Computed values

crystal & symmetry & system & functional & remark & result \\
\hline
Bi₄Sb₂Se₃Te₆ & P3m1 & - & rVV10 & - & calculated energy gap between occupied and unoccupied states 0.113 eV \\
ordered Cd₀.₇₅Hg₀.₂₅Se & Pm & - & DFT-PBEsol & - & calculated energy gap between occupied and unoccupied states 0.104 eV; calculated widest band gap in the vicinity of the Fermi level 0.220 eV \\
SnMg₄SiO₈ & C2/m & neutral silicon on the magnesium site (4-fold site), 28-atom cell & DD-RSH-CAM & - & calculated energy gap between occupied and unoccupied states 3.260 eV \\
RhBa₃C₃N₃ & P6₃/m & substitutional aluminum on the carbon site, 1 in 12 & DFT-r2SCAN & - & calculated energy gap between occupied and unoccupied states 0.000 eV \\
Bi₂Sr₄O & P2₁/m & neutral bismuth interstitial, 28-atom cell & vdW-DF-C09 & doubtful: the moment doesn't fit the electron count, so bands are partly filled on this k-mesh & calculated energy gap between occupied and unoccupied states 0.000 eV \\
Ga6AlSb7 & Cm & neutral Ga vacancy (site 6 of 6), 42-atom cell & DFT-HSE06 & doubtful: a hybrid seldom loses a moment, so this one has probably kept a false state from its start & calculated energy gap between occupied and unoccupied states 0.000 eV; net spin magnetization integrated over the cell 0.000 Bohr magnetons; highest spin moment of any atom 0.000 Bohr magnetons \\
AlGa₅P₃Sb₃ & Pmm2 & neutral gallium on the antimony site (site 3 of 3), 24-atom cell & DFT-r2SCAN & - & calculated energy gap between occupied and unoccupied states 0.000 eV \\
TlSe-type InGaTe2 & I4/mcm & Nb substituting for Ga, 1 in 8 & DFT-HSE06 & - & calculated energy gap between occupied and unoccupied states 0.000 eV; highest spin moment of any atom 1.450 Bohr magnetons \\